DFT results

Task: estimate the revPBE result for CrN [Fm-3m, no. 225] (with the lattice vectors of NbN).
Answer: magnetization M 1.46 Bohr magnetons per atom

Q: What does DFT-PBE give for IrCo [R-3m, no. 166] (+0.8% [11-20] uniaxial strain) (remark: not the ground state)?
A: The magnetization M is 0.85 Bohr magnetons per atom.

Q: What does PBE+U give for Gd6Ni13Cd4 [Im-3m, no. 229]?
A: The magnetization M is 1.86 Bohr magnetons per atom.

Q: What does PBE+U give for Eu4CoIn [F-43m]?
A: The magnetization M is 4.82 Bohr magnetons per atom.